Ta4BSe5 (C2/m) by r2SCAN → ħω_p 2.30 eV, root-mean-square Fermi velocity 4.29 ×10⁵ m/s, bulk resistivity × electron mean free path 45.5 ×10⁻¹⁶ Ω m², plasma frequency along the direction where it is lowest 0.80 eV, Drude plasma energy (maximum over directions) 3.65 eV, resistivity–mean free path product along the best axis 20.3 ×10⁻¹⁶ Ω m²
Al$_7$Ba$_2$Ge (P$\bar{4}$m2) by r2SCAN → ħω_p 4.23 eV, root-mean-square Fermi velocity 8.30 ×10⁵ m/s, bulk resistivity × electron mean free path 24.5 ×10⁻¹⁶ Ω m², plasma frequency along the direction where it is lowest 1.52 eV, Drude plasma energy (maximum over directions) 5.07 eV, resistivity–mean free path product along the best axis 17.4 ×10⁻¹⁶ Ω m²
Zn$_5$Ag$_7$Sr (Imm2) by r2SCAN → ħω_p 5.83 eV, root-mean-square Fermi velocity 8.62 ×10⁵ m/s, bulk resistivity × electron mean free path 13.0 ×10⁻¹⁶ Ω m², plasma frequency along the direction where it is lowest 5.64 eV, Drude plasma energy (maximum over directions) 6.09 eV, resistivity–mean free path product along the best axis 11.8 ×10⁻¹⁶ Ω m²
InScLa$_2$O (P4/mmm) by r2SCAN → ħω_p 2.70 eV, root-mean-square Fermi velocity 2.93 ×10⁵ m/s, bulk resistivity × electron mean free path 21.3 ×10⁻¹⁶ Ω m², plasma frequency along the direction where it is lowest 2.64 eV, Drude plasma energy (maximum over directions) 2.82 eV, resistivity–mean free path product along the best axis 20.9 ×10⁻¹⁶ Ω m²
PrCdTl (P63/mmc) by r2SCAN → ħω_p 3.43 eV, root-mean-square Fermi velocity 5.00 ×10⁵ m/s, bulk resistivity × electron mean free path 22.9 ×10⁻¹⁶ Ω m², plasma frequency along the direction where it is lowest 3.39 eV, Drude plasma energy (maximum over directions) 3.45 eV, resistivity–mean free path product along the best axis 20.2 ×10⁻¹⁶ Ω m²
ZnAu$_2$IrSc$_4$ (R$\bar{3}$m) by r2SCAN → ħω_p 4.40 eV, root-mean-square Fermi velocity 4.70 ×10⁵ m/s, bulk resistivity × electron mean free path 12.5 ×10⁻¹⁶ Ω m², plasma frequency along the direction where it is lowest 3.95 eV, Drude plasma energy (maximum over directions) 4.61 eV, resistivity–mean free path product along the best axis 11.4 ×10⁻¹⁶ Ω m²
BaIrGa3 (Imma) by r2SCAN → ħω_p 1.83 eV, root-mean-square Fermi velocity 3.23 ×10⁵ m/s, bulk resistivity × electron mean free path 49.1 ×10⁻¹⁶ Ω m², plasma frequency along the direction where it is lowest 1.80 eV, Drude plasma energy (maximum over directions) 1.87 eV, resistivity–mean free path product along the best axis 47.2 ×10⁻¹⁶ Ω m²
Zn$_{10}$Rh$_2$Y (Fmmm) by r2SCAN → ħω_p 5.08 eV, root-mean-square Fermi velocity 6.02 ×10⁵ m/s, bulk resistivity × electron mean free path 12.2 ×10⁻¹⁶ Ω m², plasma frequency along the direction where it is lowest 4.81 eV, Drude plasma energy (maximum over directions) 5.41 eV, resistivity–mean free path product along the best axis 11.1 ×10⁻¹⁶ Ω m²